compound  space group  functional  electron effective mass [m_e]
As2Cu5O12  #2  DFT-r2SCAN  3.40
F3HPb  #11  DFT-r2SCAN  1.10
strontium indium oxide Sr2In2O5  #12  DFT-r2SCAN  0.30
cesium neodymium samarium telluride Cs3NdSm2Te6  #12  r2SCAN+rVV10  0.47